First-principles data

[G0W0@ωB97X-D3(BJ)//ωB97X-D3(BJ)] gaseous Sn(NCO)4, name: tetrakis(isocyanato)tin: binding energy of occupied level 1, counted from the highest, with levels of like energy grouped = 11.9 eV
[G0W0@ωB97X-D3(BJ)//ωB97X-D3(BJ)] gaseous NbCl5(PH3), name: pentachloro(phosphine)niobium (remark: not checked against measurements): binding energy of occupied level 1, counted from the highest, with levels of like energy grouped = 10.6 eV, binding energy of occupied level 2, counted from the highest, with levels of like energy grouped = 10.7 eV, binding energy of occupied level 3, counted from the highest, with levels of like energy grouped = 11.4 eV, binding energy of occupied level 4, counted from the highest, with levels of like energy grouped = 12.7 eV, binding energy of occupied level 5, counted from the highest, with levels of like energy grouped = 13.1 eV, binding energy of occupied level 6, counted from the highest, with levels of like energy grouped = 13.5 eV
[G0W0@ωB97X-D3(BJ)//ωB97X-D3(BJ)] gaseous Si(allyl)F3, name: (allyl)trifluorosilane: binding energy of occupied level 1, counted from the highest, with levels of like energy grouped = 10.2 eV, binding energy of occupied level 2, counted from the highest, with levels of like energy grouped = 13.1 eV, binding energy of occupied level 3, counted from the highest, with levels of like energy grouped = 13.6 eV, binding energy of occupied level 4, counted from the highest, with levels of like energy grouped = 14.5 eV, binding energy of occupied level 5, counted from the highest, with levels of like energy grouped = 15.5 eV, binding energy of occupied level 6, counted from the highest, with levels of like energy grouped = 15.5 eV
[G0W0@ωB97X-D3(BJ)//ωB97X-D3(BJ)] gaseous Hf(NHMe)(NMe2)3, name: tris(dimethylamido)(methylamido)hafnium (remark: not checked against measurements): binding energy of occupied level 1, counted from the highest, with levels of like energy grouped = 7.7 eV, binding energy of occupied level 2, counted from the highest, with levels of like energy grouped = 8.1 eV, binding energy of occupied level 3, counted from the highest, with levels of like energy grouped = 8.3 eV, binding energy of occupied level 4, counted from the highest, with levels of like energy grouped = 8.7 eV, binding energy of occupied level 5, counted from the highest, with levels of like energy grouped = 10.9 eV, binding energy of occupied level 6, counted from the highest, with levels of like energy grouped = 11.5 eV
[G0W0@ωB97X-D3(BJ)//ωB97X-D3(BJ)] gaseous Rh(Me-amd)(CO), name: carbonyl(N,N'-dimethylacetamidinato)rhodium (remark: not checked against measurements): binding energy of occupied level 1, counted from the highest, with levels of like energy grouped = 7.2 eV, binding energy of occupied level 2, counted from the highest, with levels of like energy grouped = 8.0 eV, binding energy of occupied level 3, counted from the highest, with levels of like energy grouped = 9.0 eV, binding energy of occupied level 4, counted from the highest, with levels of like energy grouped = 9.0 eV, binding energy of occupied level 5, counted from the highest, with levels of like energy grouped = 10.4 eV, binding energy of occupied level 6, counted from the highest, with levels of like energy grouped = 11.6 eV
[G0W0@ωB97X-D3(BJ)//ωB97X-D3(BJ)] gaseous Sb(SiMe3), name: (trimethylsilyl)antimony (remark: not checked against measurements): binding energy of occupied level 1, counted from the highest, with levels of like energy grouped = 8.2 eV, binding energy of occupied level 2, counted from the highest, with levels of like energy grouped = 8.5 eV, binding energy of occupied level 3, counted from the highest, with levels of like energy grouped = 9.1 eV, binding energy of occupied level 4, counted from the highest, with levels of like energy grouped = 11.1 eV, binding energy of occupied level 5, counted from the highest, with levels of like energy grouped = 13.8 eV, binding energy of occupied level 6, counted from the highest, with levels of like energy grouped = 13.9 eV
[G0W0@ωB97X-D3(BJ)//ωB97X-D3(BJ)] gaseous Ru(CO)2(PMe3), name: dicarbonyl(trimethylphosphine)ruthenium (remark: not checked against measurements): binding energy of occupied level 1, counted from the highest, with levels of like energy grouped = 6.2 eV, binding energy of occupied level 2, counted from the highest, with levels of like energy grouped = 7.4 eV, binding energy of occupied level 3, counted from the highest, with levels of like energy grouped = 7.7 eV, binding energy of occupied level 4, counted from the highest, with levels of like energy grouped = 8.7 eV, binding energy of occupied level 5, counted from the highest, with levels of like energy grouped = 10.1 eV, binding energy of occupied level 6, counted from the highest, with levels of like energy grouped = 12.5 eV
[G0W0@ωB97X-D3(BJ)//ωB97X-D3(BJ)] gaseous GeMe2(iPr), name: isopropyldimethylgermanium (remark: not checked against measurements): binding energy of occupied level 1, counted from the highest, with levels of like energy grouped = 7.4 eV, binding energy of occupied level 2, counted from the highest, with levels of like energy grouped = 9.6 eV, binding energy of occupied level 3, counted from the highest, with levels of like energy grouped = 9.9 eV, binding energy of occupied level 4, counted from the highest, with levels of like energy grouped = 10.4 eV, binding energy of occupied level 5, counted from the highest, with levels of like energy grouped = 10.6 eV, binding energy of occupied level 6, counted from the highest, with levels of like energy grouped = 12.2 eV
[G0W0@ωB97X-D3(BJ)//ωB97X-D3(BJ)] gaseous W(O)H, name: hydridooxotungsten (remark: not checked against measurements): binding energy of occupied level 1, counted from the highest, with levels of like energy grouped = 8.2 eV, binding energy of occupied level 2, counted from the highest, with levels of like energy grouped = 9.3 eV, binding energy of occupied level 3, counted from the highest, with levels of like energy grouped = 9.5 eV, binding energy of occupied level 4, counted from the highest, with levels of like energy grouped = 11.3 eV, binding energy of occupied level 5, counted from the highest, with levels of like energy grouped = 11.9 eV, binding energy of occupied level 6, counted from the highest, with levels of like energy grouped = 13.1 eV
[G0W0@ωB97X-D3(BJ)//ωB97X-D3(BJ)] gaseous Zn(SiMe3)2, name: bis(trimethylsilyl)zinc: binding energy of occupied level 1, counted from the highest, with levels of like energy grouped = 7.6 eV
[G0W0@ωB97X-D3(BJ)//ωB97X-D3(BJ)] gaseous BCl3, name: boron trichloride: binding energy of occupied level 1, counted from the highest, with levels of like energy grouped = 11.8 eV, binding energy of occupied level 2, counted from the highest, with levels of like energy grouped = 12.7 eV, binding energy of occupied level 3, counted from the highest, with levels of like energy grouped = 14.4 eV, binding energy of occupied level 4, counted from the highest, with levels of like energy grouped = 15.7 eV, binding energy of occupied level 5, counted from the highest, with levels of like energy grouped = 17.9 eV
[G0W0@ωB97X-D3(BJ)//ωB97X-D3(BJ)] gaseous GaF3(CO), name: carbonyltrifluorogallium: binding energy of occupied level 1, counted from the highest, with levels of like energy grouped = 14.5 eV
[G0W0@ωB97X-D3(BJ)//ωB97X-D3(BJ)] gaseous YHEt2, name: diethylhydridoyttrium (remark: not checked against measurements): binding energy of occupied level 1, counted from the highest, with levels of like energy grouped = 8.2 eV, binding energy of occupied level 2, counted from the highest, with levels of like energy grouped = 8.3 eV, binding energy of occupied level 3, counted from the highest, with levels of like energy grouped = 9.1 eV, binding energy of occupied level 4, counted from the highest, with levels of like energy grouped = 12.5 eV, binding energy of occupied level 5, counted from the highest, with levels of like energy grouped = 13.1 eV, binding energy of occupied level 6, counted from the highest, with levels of like energy grouped = 14.8 eV
[G0W0@ωB97X-D3(BJ)//ωB97X-D3(BJ)] gaseous ZnEt(tBu), name: (tert-butyl)(ethyl)zinc: binding energy of occupied level 1, counted from the highest, with levels of like energy grouped = 8.3 eV